The (10-11) surface of Nb6Cu7 (space group R-3m) (8.4 Å film) was studied in DFT (PBEsol), where its E_surf equals 2.42 J/m2.
Within PET-OMat-S (machine-learned potential), La2RhSe (11-20) (space group R-3m) (6.2 Å thick film) is found to have an E_surf of 0.87 J/m2.
Ti6WIr5 (010) (space group Cmmm) (19.3 Å thick film) was studied in r²SCAN+D3(BJ)-ATM+SOC, where its E_surf equals 2.31 J/m2.
Within r²SCAN+D3(BJ), Zr6C3N2 (110) (space group C2/m) (14.1 Å thick film) is found to have an E_surf of 2.91 J/m2.
Rb2NaMnO4 (010) (space group P2_1/m) (5.9 Å thick film) was studied in CHGNet 0.3.0 (machine-learned potential), where its E_surf equals 0.20 J/m2.
The (010) surface of In2PSb (space group P21/m) (11.0 Å film) was studied in WC (remark: doubtful: it includes the strain energy of another functional's geometry), where its E_surf equals 0.49 J/m2.
Within DFT (r2SCAN), the (100) surface of RuNiGeSi (space group P21) (13.9 Å film) is found to have an E_surf of 2.06 J/m2.
Y6GaTe5 (010) (space group C2/m) (19.2 Å thick film) was studied in hybrid DFT (HSE06) (remark: doubtful: it includes the strain energy of another functional's geometry), where its E_surf equals 0.66 J/m2.
Within DFT (PBEsol), InAl2P2As (100) (space group I-4m2) (6.0 Å thick film) is found to have an E_surf of 0.88 J/m2.
Within PET-OMat-S (machine-learned potential), Cu2InFeSe4 (100) (space group I-42m) (5.6 Å thick film) is found to have an E_surf of 0.61 J/m2.
MnFe2Ga (110) (space group Fm-3m) (6.0 Å thick film) was studied in DFT (r2SCAN) (remark: not the ground state; doubtful: it includes the strain energy of another functional's geometry), where its E_surf equals 1.78 J/m2.
Ti2IrSi2 (100) (space group P4/mbm) (6.1 Å thick film) was studied in DFT-LDA (remark: doubtful: it includes the strain energy of another functional's geometry), where its E_surf equals 2.58 J/m2.
Within DFT (PBEsol), the (100) surface of YRuSi (space group P4/nmm) (18.7 Å film) is found to have an E_surf of 1.88 J/m2.
Within PET-MAD-S 1.6+D3(BJ) (machine-learned potential), K2AgVS4 (010) (space group Fddd) (9.6 Å thick film) is found to have an E_surf of 0.44 J/m2.
Within DFT (PBEsol), the (110) surface of La2PdNiCu (space group P21/m) (14.1 Å film) is found to have an E_surf of 1.24 J/m2.
Mg2Pt3Al (010) (space group Cmmm) (12.3 Å thick film) was studied in SevenNet-0 (machine-learned potential), where its E_surf equals 1.33 J/m2.